Within r2SCAN on HSE06 geometries, Ta on Zr's site next to interstitial O in monoclinic ZrO2 (P21/c) (charge 0, spin 1/2, about C1 symmetry, nucleus: Zr with 7 O at 2.06 to 2.30 Å, 3.12 Å from the atom with the most spin) (remark: this charge is never the stable one) is found to have a N↑ − N↓ in the atom's Voronoi cell of -0.008 electrons.

S on As's site next to a vacancy of Ga in zinc-blende GaAs (F-43m) (charge -1, spin 1/2, about Cs symmetry, nucleus: Ga with 4 As at 2.46 to 2.50 Å, 2.47 Å from the atom with the most spin, mean of 2 alike) was studied in r2SCAN on HSE06 geometries, where its N↑ − N↓ in the atom's Voronoi cell equals 0.032 electrons.

Y on Hf's site next to interstitial Li in monoclinic HfO2 (P21/c) (charge +1, spin 1/2, about C1 symmetry, nucleus: Hf with 7 O at 2.04 to 2.20 Å, 2.1 Å from the atom with the most spin) was studied in HSE06 (remark: a lower, rearranged state exists), where its N↑ − N↓ in the atom's Voronoi cell equals -0.017 electrons, its s-orbital spin population in the atom's PAW sphere equals -0.001 electrons, its integrated p spin density inside the atomic PAW sphere equals -0.001 electrons and its d-projected spin magnetization within the atom's PAW sphere equals -0.017 electrons.

A complex of a substitutional C impurity at the P site and a substitutional Cd impurity at the In site in zinc-blende InP (F-43m) (charge -1, spin 1/2, about C3v symmetry, nucleus: In with 1 C at 2.23 Å and 3 P at 2.59 to 2.61 Å, 2.23 Å from the atom with the most spin, mean of 3 alike) was studied in HSE06, where its N↑ − N↓ in the atom's Voronoi cell equals -0.004 electrons, its s-orbital spin population in the atom's PAW sphere equals -0.007 electrons, its integrated p spin density inside the atomic PAW sphere equals -0.008 electrons and its d-projected spin magnetization within the atom's PAW sphere equals 0.016 electrons.

Within PBEsol on HSE06 geometries, a complex of a substitutional Cd impurity at the Ga site and a substitutional In impurity at the Ga site in wurtzite GaN (P6_3mc) (charge 0, spin 1/2, about Cs symmetry, nucleus: Cd with 4 N at 2.14 to 2.25 Å, part of the defect, 2.25 Å from the atom with the most spin) is found to have a N↑ − N↓ in the atom's Voronoi cell of 0.040 electrons.

A complex of a substitutional W impurity at the In site and F at an interstitial site in InGaZnO4 (P2/m) (Ga and Zn ordered in rows, charge +1, spin 1/2, on the In site with 6 O at a mean 2.19 Å, about Cs symmetry, nucleus: F with 2 In at 2.19 Å, 3 O at 2.21 to 2.46 Å and 1 Ga at 2.33 Å, part of the defect, 3.52 Å from the atom with the most spin) was studied in PBEsol on HSE06 geometries (remark: sensitive to the k-mesh), where its N↑ − N↓ in the atom's Voronoi cell equals -0.001 electrons.

Within PBEsol on HSE06 geometries, a complex of a substitutional Al impurity at the Si site and H at an interstitial site in zircon-type HfSiO4 (charge -1, spin 1/2, about C1 symmetry, nucleus: Hf with 8 O at 2.11 to 2.27 Å, 4.17 Å from the atom with the most spin) (remark: this charge is never the stable one) is found to have a N↑ − N↓ in the atom's Voronoi cell of 0.008 electrons.

A complex of a substitutional Sc impurity at the Al site and a substitutional Y impurity at the Al site in wurtzite AlN (charge -1, spin 1/2, about C1 symmetry, nucleus: Y with 5 N at 2.15 to 3.00 Å, part of the defect, 3.05 Å from the atom with the most spin) was studied in HSE06, where its N↑ − N↓ in the atom's Voronoi cell equals 0.215 electrons, its s-orbital spin population in the atom's PAW sphere equals 0.009 electrons, its integrated p spin density inside the atomic PAW sphere equals 0.073 electrons, its d-projected spin magnetization within the atom's PAW sphere equals 0.131 electrons and its f-projected spin magnetization within the atom's PAW sphere equals 0.010 electrons.